Computed values

formula, space group, system, method, remark, result
wurtzite aluminum nitride, -, "substitutional Co on the Al site (Co_Al), charge +1, 5 unpaired electrons, no free-carrier scattering, 1e20 defects/cm³, 300 K, relaxation-time approximation", PBEsol (partly with r²SCAN force constants) + T-matrix and Boltzmann transport, the same calculation in r2SCAN missed its lab check on dopants that give free carriers; the defect's scattering is probably a little low; leaves out scattering by the defect's spin or reorientation, phonon frequency f_50 at 50% of the accumulated κ_ph 3.4 THz; mean free path below which phonons carry 50% of the heat 470 nm
O interstitial near the amorphous HfO2/amorphous InGa3Zn2O8 interface, -, "0.3 Å into the amorphous InGa3Zn2O8 from interface 1, bonded to 1 O + 2 Zn at charge +1, bonded to 2 Hf + 2 Zn at charge -2", r2SCAN, one site in one model; includes a wider rearrangement of the stack; not converged with the cell's size; the same calculation in HSE06 missed its lab check, "Hubbard U of the defect level, U_eff, with q = 0 as the middle charge state 0.61 eV"
intermediate in the aqueous cleavage of the Sn-N bond of SnF3-NHSn(OH)3 (a cluster model of the oxidised surface of a nitride of Sn) by F⁻, -, "3 further explicit waters, etchant at 1 mol/L, a path on which the metal first binds the new group; at this point: with the bond whole and a new group other than water on the metal", ωB97M-V/SMD//B3LYP-D4, -, Wiberg bond order between the central Sn and the leaving N 0.48; IAO atomic charge at the Sn centre 2.06 e; q_IAO(leaving N) -0.96 e; Sn-O Wiberg bond order (new bond) 0.52
pristine Ru(0001), -, "ordered monolayer of the carboxylic acid C7H5F9O2 (R-COOH → RCOO* + ½ H2, R = 1H,1H,2H,2H-perfluorohexyl), 2.65 molecules per nm², 1 per cell", optB88-vdW on rev-vdW-DF2 geometries, not checked against measurements; noisy by about 0.05 eV, bare-substrate work function 5.33 eV
orthorhombic iridium monosilicide, #62, "dissolved Sb, rich limits set by the pure elements or spontaneous vacancies, ignoring other compounds", optB86b-vdW on r²SCAN geometries, the same calculation in r2SCAN missed its lab check; this route is in doubt, "equilibrium activation energy for diffusion by the Si vacancy mechanism, relative to its most stable site (Ir-rich limit) 3.20 eV; Si-rich equilibrium activation enthalpy of diffusion via V_Si, with its most stable site as the zero of energy 4.50 eV"
amorphous Ga2O3, -, "O atom (of a hydroxyl; neighbours Ga at 1.88 Å (which has 4 O), Ga at 1.88 Å (5 O); H at 1.015 Å; 1.01 Å from the defect) at interstitial H (charge -1; as a hydroxyl; nearest metals Ga at 2.4 Å, Ga at 2.4 Å, Ga at 2.5 Å, Ga at 3.0 Å and Ga at 3.2 Å)", r2SCAN, such values missed their lab check; a learned potential made the glass; metals trap two of the electrons, ¹⁷O quadrupolar coupling constant C_Q 7.02 MHz; electric field gradient asymmetry parameter 0.47
VN, P-6m2, Hf on V's site, optB86b-vdW on r²SCAN geometries, not checked against measurements, heat of solution of hafnium (references: bulk Hf and bulk V) 0.94 eV
hydroxylated α-Al2O3(0001) (15.3 bridging OH/nm²), -, "O atom (in C2H6AlO; bonded to C and Al; accepting an H bond from O) of the adsorbed product of the step O-AlMe2* + H2O2 → O-AlMe(OMe)* + H2O (earlier: AlMe3 monomer binds at O-H and loses Me as CH4), coverage 0.73 per nm²", r²SCAN+rVV10, the product may have lower forms, internuclear distance of the oxygen-carbon bond 1.41 Å; internuclear distance of the oxygen-aluminum bond 1.76 Å; H-to-acceptor distance in the hydrogen bond received from oxygen 1.60 Å; height relative to the topmost heavy atom of the surface before adsorption 2.3 Å
"hydroxylated (-111) surface of monoclinic HfO2, bearing 2.3 terminal and 2.3 bridging OH groups per square nanometre", -, "reaction O-GaEt2* + H2O → O-GaEt(OH)* + C2H6 (co-reactant's ligand exchange; following O-H* + GaEt3 → O-GaEt2* + C2H6; the grafted Ga is bonded to one O and one OH of the surface), 1.31 nm² cell", r²SCAN+rVV10, the saddle covers only a later part of the step, "q_B(reacting Ga, TS) 1.62 e; q_B(reacting C, TS) -0.39 e"
cubic lanthanum(III) oxide, #206, "substitutional Sb on the La site (Sb_La), on the 8a site with 6 O neighbours at a mean 2.45 Å", r²SCAN with HSE06 band edges, such peaks were too low in GaN, peak emission energy E_em for hole capture at charge -2 (if radiative) 2.52 eV
a regular As-As bond near the interface of Al2O3 on As-terminated In0.5Ga0.5As(001), -, "1.2 Å into the In0.5Ga0.5As from interface 1, the upper As-terminated (001) face of In0.5Ga0.5As against Al2O3, total charge 0, reaction: among the atoms of As-As + HCl, a step that breaks As-As and As-H and forms As-As and As-H", HISS, one path at one site in one model; not checked against measurements, reaction energy -0.82 eV
"a-InGaZnO4 (low density, 4.75 g/cc)", -, "O atom (neighbours Ga at 1.86 Å (which has 4 O), Ga at 1.87 Å (4 O), In at 2.17 Å (5 O); 2.55 Å from the defect) at an O vacancy (charge +2; the missing O was bonded to 3 In and 1 Ga; nearest metals In at 2.0 Å, In at 2.2 Å, Ga at 2.4 Å, In at 2.8 Å and Zn at 3.6 Å)", r2SCAN, "not checked against measurements; a learned potential made the glass; includes a lasting rearrangement of the glass; without the cell's charged background, about 0.2 eV higher per unit of positive charge; with the core hole its sign may differ", O 1s BE shift (initial state only) vs. mean O BE of the defect-free film 0.62 eV; initial-state ΔBE(O 1s) vs. the same atom without the defect 0.87 eV
aqueous cleavage of the Si-O bond of Si(OH)3-OPO(OH)2 (a cluster model of phosphosilicate glass) by F⁻ with NH4⁺, -, "3 further explicit waters, etchant at 1 mol/L, its parts already together, associative path", LC-ωPBE-D3(BJ)/SMD//B3LYP-D4, this method missed its lab check, ΔG‡ at 25 °C (maximum rise in G from the reactants or any prior minimum) 35.9 kJ/mol; log10 of the Eyring rate constant per bond (s⁻¹) at 25 °C and 1 M preassociated etchant 6.5
diffusion of the pair of substitutional S and a vacancy on Si sites along the (112)[1-10] symmetric tilt grain boundary in C11b WSi2, -, -, PBEsol, not checked against measurements, "energy barrier to migration along [1-10] 2.46 eV; energy barrier to migration along [11-1] 3.31 eV; lowest-direction migration energy relative to bulk 1.24 eV; migration barrier in the easiest direction minus the bulk's, plus the segregation energy -1.15 eV"
Si substituting for Sc at the coincidence interface of Al3Sc(111) with Si-terminated 3C-SiC(111), -, "one solute atom per 1.16 nm², matched at 4:13 surface cells, rotated by 13.9°, SiC strained by 4.1% and 4.1%", r2SCAN, "this method missed its lab check; an idealized interface, with no sites tried inside the SiC; the conductor would break within itself first", "ΔW_sep per solute atom (Rice-Wang), solute on the Al3Sc fracture surface, negative for embrittlement 0.77 eV; change in ideal work of separation per unit area on solute segregation, solute remaining on the Al3Sc surface 0.11 J m-2"
isolated slab with 6 metal-atom layers built from bulk non-polar Pbcn Hf0.5Zr0.5O2 in the (100) orientation, -, "indexed on a 4.9 × 5.7 × 5.2 Å cell, Hf and Zr in alternate planes, with 1 HF taken up on each face per 30 Å² cell", r²SCAN+rVV10, not checked against measurements; the bare film is only metastable; sensitive to the arrangement of H, "ionization energy shift with respect to the bare film (referenced to the bulk band edge, average of both faces) 0.32 eV"
wurtzite ZnO with 25% Mn on the cation sublattice, -, "stress-free, one quasi-random Zn36Mn12O48 cell, lowest unconstrained path found for polarization reversal in 48 formula units", HSE06 on r²SCAN+rVV10 geometries, "not checked against measurements; an electronic state is unsure; a structure has almost no gap, so the k-mesh may be too coarse", polarization reversal barrier 53.1 meV per formula unit
periclase (magnesia), -, "Ti-H pair (Ti_Mg–H_i), in its lowest form at each charge", HSE06, not checked against measurements, "acceptor ionization energy (0/-) 5.58 eV; linear pressure coefficient of ε(0/-1) − E_VBM 31 meV/GPa; pressure coefficient of the (0/-1) transition level relative to the conduction band, as depth below the CBM 34 meV/GPa"
α-cristobalite SiO2(101) surface with 4.9 single silanol groups/nm², -, "reaction O-Zr(NEtMe)3* + H2O + H2O → O-Zr(NEtMe)2(OH)* + HNEtMe + H2O (co-reactant's ligand exchange; following O-H* + Zr(NEtMe)4 → O-Zr(NEtMe)3* + HNEtMe; the grafted Zr is bonded to one O and one OH of the surface), 1.63 nm² cell", rev-vdW-DF2//r²SCAN+rVV10, not checked against measurements, "co-adsorption energy of both molecules before reaction, negative if bound -1.29 eV; ΔE_rxn (separated reactants → separated products, best site found) -0.59 eV"
wurtzite GaN, P63mc, "interstitial Ta, net spin 0 μB at charge +5 and 1 μB at charge +4", HISS, the same atoms are lower as another defect; an unsure charge correction; this method missed its lab check, trap level E_t − E_v (5+/4+) 0.97 eV; trap depth E_c − E_t (5+/4+) 3.09 eV
free-standing (100) slab of polar orthorhombic (Pca21) Hf0.5Zr0.5O2 with 6 cation layers, -, "polar axis c, Hf and Zr in alternate planes, 1×2 cell, bare, doped with 2 Nd for Hf and 1 O vacancy per 51 Å² cell, dopants in the outermost cation layer at the face with the lower vacuum level before doping", r²SCAN+rVV10, this method missed its lab check; the doped film is only metastable; the doped film is only metastable with the dopants in the middle, "E_seg, energy with the dopants at the segregated site minus that with them at the film center -0.952 eV per Nd"
aqueous Al-N scission with HF2⁻ as the etching species (Al(OH)F(H2O)-NHAl(OH)2(H2O) cluster for AlN), -, "3 further explicit waters, etchant at 1 mol/L, a path on which the metal first binds the new group", ωB97M-V/SMD//B3LYP-D4, "this method missed its lab check; rough, as its top isn't a saddle; the metal has fewer neighbors than in many solids, so may react far more easily than its film; the metal may hold too few waters; ωB97M-V's barriers on metals are below measured ones; forms with a further bridge, which can be much lower, were left out", "gas-phase electronic component of the free-energy barrier at 25 °C 19.1 kJ/mol; ΔΔG‡_solv (continuum model, 25 °C) 45.2 kJ/mol; ΔZPVE term in ΔG‡ (25 °C) -14.4 kJ/mol; thermal contribution to the activation enthalpy (excluding zero-point energy) at 25 °C 2.5 kJ/mol; entropy term (-TΔS) of the free energy barrier at 25 °C -7.9 kJ/mol"
orthorhombic Rh2Si, #62, "Co2Si-type structure, axes b < a < c, in tension along [100], other stresses relaxed", r2SCAN, -, elastic modulus E in the small-strain limit 94 GPa
monoclinic zirconium oxide, #14, "substitutional Co on the Zr site (Co_Zr), charge +2, spin 5/2, about C1 symmetry, nucleus: O with 1 Co at 2.08 Å and 3 Zr at 2.11 to 2.23 Å, 2.08 Å from the atom with the most spin", r²SCAN on HSE06 geometries, "a lower, rearranged state exists; the ground state is unsure", ¹⁷O C_Q -2.22 MHz; integrated spin magnetization in the atom's Voronoi volume 0.110 electrons